First-principles data

r²SCAN+rVV10 gives Y6ZrTe7 [R-3] a largest atomic moment of 0.60 μB, a magnetisation of 0.00 T, a size of the spin polarisation at Fermi level of 0.00 % and a lead of parallel spins over the best other order of -9 meV per magnetic atom.